DFT results

At the r²SCAN level, tetragonal TiSn₂O₆ (titanium tin oxide) in P4₂/mnm shows a magnetization M of 0.00 μ_B/atom.
At the r²SCAN level, trigonal intermetallic MgPd₂Sn₂ in P3̄m1 shows a magnetization M of 0.00 μ_B/atom.
At the r²SCAN level, FeSn2 in I4/mcm shows a magnetization M of 0.00 μ_B/atom.
At the r²SCAN level, tetragonal AgGa₃As₂Se₂ in P4̄m2 shows a magnetization M of 0.00 μ_B/atom.
At the GGA-PBEsol level, hexagonal HfZr₅N₆ (hafnium zirconium nitride) in P6₃/mcm shows a magnetization M of 0.00 μ_B/atom.
At the r²SCAN level, tetragonal SrRhSiN in P4/nmm shows a magnetization M of 0.00 μ_B/atom.
According to r2SCAN+rVV10, rhombohedral sulphur in R3̄ has a magnetization M of 0.00 μ_B/atom.
At the r²SCAN level, tetragonal LiZrAs (lithium zirconium arsenide) in P4/nmm shows a magnetization M of 0.00 μ_B/atom.
At the r2SCANh level, rock-salt barium monoxide shows a magnetization M of 0.00 μ_B/atom.
According to r²SCAN, rhombohedral Mg₅Se₄S in R3̄m has a magnetization M of 0.00 μ_B/atom.
According to r2SCAN+U, orthorhombic YMoO₃ (yttrium molybdenum oxide) in Pnma has a magnetization M of 0.00 μ_B/atom.
At the vdW-DF-cx level, monoclinic NdCBr in C2/m (remark: 4f moments left out) shows a magnetization M of 0.00 μ_B/atom.
According to r²SCAN, DyScSb in P4/nmm (remark: 4f moments left out; the magnetic order is undecided) has a magnetization M of 0.11 μ_B/atom.
At the r²SCAN level, Cd2ZnSe3 in Cmc21 shows a magnetization M of 0.00 μ_B/atom.
According to r²SCAN, orthorhombic intermetallic K₂AuBi in Cmcm has a magnetization M of 0.00 μ_B/atom.
At the r2SCAN+rVV10 level, Sr3Cu2Sc2O5S2 in I4/mmm shows a magnetization M of 0.00 μ_B/atom.
According to r²SCAN, hexagonal Ho₅Ni₁₉P₁₂ (holmium nickel phosphide) in P6̄2m (remark: 4f moments left out) has a magnetization M of 0.00 μ_B/atom.
According to r2SCAN+U, monoclinic Co(NO₃)₂·2H₂O in P2₁/c has a magnetization M of 0.00 μ_B/atom.
At the r2SCAN+rVV10 level, HT-clinoenstatite magnesium metasilicate shows a magnetization M of 0.00 μ_B/atom.
At the r²SCAN level, orthorhombic intermetallic CaPdSn₂ in Cmcm shows a magnetization M of 0.00 μ_B/atom.
According to r2SCAN+U+rVV10, monoclinic CuMn₂O₅ (copper manganese oxide) in C2/c has a magnetization M of 0.62 μ_B/atom.
According to r2SCAN+rVV10, trigonal CdPtTeO₆ in P3̄1c has a magnetization M of 0.00 μ_B/atom.
According to r²SCAN, inverse perovskite Sc₃InN has a magnetization M of 0.00 μ_B/atom.
According to r²SCAN, SrMgO2 in Pnma has a magnetization M of 0.00 μ_B/atom.